Simulation summary

interstitial C at the Σ5 (310)[001] symmetric tilt grain boundary in L12 Al3Sc, 0.95 solute atoms per nm²
functional: r²SCAN
remark: not checked against measurements
lowest segregation energy relative to the same kind of site in bulk Al₃Sc (negative if bound): -0.86 eV